PbGeBiAs in #160, under biaxial strain of -1.5% in the (10-10) plane
functional: LDA
density of states within about 0.2 eV of the Fermi energy: 0.319 states/eV per atom
mean Fermi speed: 10.63 10⁵ m/s
strain energy per atom: 4.272 meV per atom
mean in-plane stress σ∥ (positive = tensile): -1.802 GPa

Li6O2ClBr in P4/mmm, +1% biaxial strain in the (001) plane
functional: TPSS
calculated minimum direct band gap: 4.789 eV